DFT results

At the LDA level, NiAs-type SnCu (P63/mmc) shows a density of electronic states g(E) within roughly 0.4 eV on either side of the Fermi level of 0.327 states/eV per atom.

At the r²SCAN+SOC level, YSiGe (I-4m2) (1 + 1 superlattice) shows an atomic volume of 20.4 Å^3/atom.

According to PET-OMat-S (machine-learned potential), Fe3Co (Pmmn) has a bulk modulus B0 of 164 GPa.

According to mBEEF, ordered Ag2SiTe0.5S0.5Se2 (Pmc21) (2 + 2 superlattice) has an energy at which optical absorption first reaches 10 per micrometre of 2.350 eV, a reflectance at 589 nm of 26.39 %, a RI at 589 nm of 3.099, an extinction coefficient at 589 nm of 0.197, a RI at 193 nm of 1.984 and an extinction coefficient at 193 nm of 1.534.